DFT results

4H-SiC, rhenium substituting for silicon, quasi-cubic Si site, spin moment 2 μB in charge state +1 and 1 μB in charge state 0 / HSE06 hybrid DFT (remark: such values missed their lab check) / relaxation energy in charge state +1, from the equilibrium geometry of charge state 0 0.29 eV / Huang-Rhys parameter for charge state +1, from the relaxed geometry of charge state 0 7.5 / 1D effective phonon energy ħΩ, charge +1, +1/0 CCD 30 meV / relaxation energy in charge state 0, from the equilibrium geometry of charge state +1 0.26 eV / Huang-Rhys parameter for charge state 0, from the relaxed geometry of charge state +1 6.8 / 1D effective phonon energy ħΩ, charge 0, +1/0 CCD 28 meV
GaN (gallium nitride), potassium substituting for gallium, net magnetization 1 μB (q = +1), 2 μB (q = 0) / r2SCAN meta-GGA (remark: the spin is unsure; may be a broken-symmetry spin state; such values missed their lab check) / relaxation energy in charge state +1, from the equilibrium geometry of charge state 0 0.35 eV / Huang-Rhys parameter for charge state +1, from the relaxed geometry of charge state 0 8.7 / 1D effective phonon energy ħΩ, charge +1, +1/0 CCD 29 meV / relaxation energy in charge state 0, from the equilibrium geometry of charge state +1 0.32 eV / Huang-Rhys parameter for charge state 0, from the relaxed geometry of charge state +1 7.9 / 1D effective phonon energy ħΩ, charge 0, +1/0 CCD 28 meV
zircon-type HfSiO₄, hafnium vacancy defect, total spin moment of 2 μB in the +2 charge state and 1 μB in the +1 charge state, with a metastable structure in the +1 charge state / DD-r²SCAN (remark: such values missed their lab check) / relaxation energy in charge state +2, from the equilibrium geometry of charge state +1 1.49 eV / Huang-Rhys parameter for charge state +2, from the relaxed geometry of charge state +1 36 / 1D effective phonon energy ħΩ, charge +2, +2/+1 CCD 36 meV / relaxation energy in charge state +1, from the equilibrium geometry of charge state +2 1.58 eV / Huang-Rhys parameter for charge state +1, from the relaxed geometry of charge state +2 33 / 1D effective phonon energy ħΩ, charge +1, +2/+1 CCD 43 meV
α-quartz SiO2 (space group P3221), Ga on Si's site, net spin 1 μB at charge 0 and 0 μB at charge -1 / HSE06 hybrid DFT (remark: such values missed their lab check) / relaxation energy in charge state 0, from the equilibrium geometry of charge state -1 0.87 eV / Huang-Rhys parameter for charge state 0, from the relaxed geometry of charge state -1 20 / 1D effective phonon energy ħΩ, charge 0, 0/-1 CCD 31 meV / relaxation energy in charge state -1, from the equilibrium geometry of charge state 0 1.62 eV / Huang-Rhys parameter for charge state -1, from the relaxed geometry of charge state 0 33 / 1D effective phonon energy ħΩ, charge -1, 0/-1 CCD 42 meV
InP (indium phosphide), iridium substituting for indium, net magnetization 0 μB (q = +2), 1 μB (q = +1) / r2SCAN meta-GGA (remark: such values missed their lab check) / relaxation energy in charge state +2, from the equilibrium geometry of charge state +1 0.14 eV / Huang-Rhys parameter for charge state +2, from the relaxed geometry of charge state +1 9.0 / 1D effective phonon energy ħΩ, charge +2, +2/+1 CCD 14 meV / relaxation energy in charge state +1, from the equilibrium geometry of charge state +2 0.15 eV / Huang-Rhys parameter for charge state +1, from the relaxed geometry of charge state +2 9.1 / 1D effective phonon energy ħΩ, charge +1, +2/+1 CCD 15 meV
β-Si₃N₄, iron interstitial, net magnetization 3 μB (q = +1), 2 μB (q = 0) / DD-r²SCAN (remark: such values missed their lab check) / relaxation energy in charge state +1, from the equilibrium geometry of charge state 0 0.56 eV / Huang-Rhys parameter for charge state +1, from the relaxed geometry of charge state 0 6.1 / 1D effective phonon energy ħΩ, charge +1, +1/0 CCD 78 meV / relaxation energy in charge state 0, from the equilibrium geometry of charge state +1 0.53 eV / Huang-Rhys parameter for charge state 0, from the relaxed geometry of charge state +1 6.0 / 1D effective phonon energy ħΩ, charge 0, +1/0 CCD 75 meV
ZnO (zinc oxide), silver substituting for zinc, net magnetization 2 μB (q = +1), 1 μB (q = 0) / DD-r²SCAN (remark: such values missed their lab check) / relaxation energy in charge state +1, from the equilibrium geometry of charge state 0 0.54 eV / Huang-Rhys parameter for charge state +1, from the relaxed geometry of charge state 0 19 / 1D effective phonon energy ħΩ, charge +1, +1/0 CCD 20 meV / relaxation energy in charge state 0, from the equilibrium geometry of charge state +1 0.65 eV / Huang-Rhys parameter for charge state 0, from the relaxed geometry of charge state +1 22 / 1D effective phonon energy ħΩ, charge 0, +1/0 CCD 23 meV
m-HfO₂, iridium substituting for hafnium, total spin moment of 1 μB in the -4 charge state and 0 μB in the -5 charge state, with a metastable structure in the -4 charge state / r2SCAN meta-GGA (remark: it has rearranged away from the named sites; one charge is never the lowest (negative U); such values missed their lab check) / relaxation energy in charge state -4, from the equilibrium geometry of charge state -5 1.12 eV / Huang-Rhys parameter for charge state -4, from the relaxed geometry of charge state -5 51 / 1D effective phonon energy ħΩ, charge -4, -4/-5 CCD 18 meV / relaxation energy in charge state -5, from the equilibrium geometry of charge state -4 1.05 eV / Huang-Rhys parameter for charge state -5, from the relaxed geometry of charge state -4 48 / 1D effective phonon energy ħΩ, charge -5, -4/-5 CCD 17 meV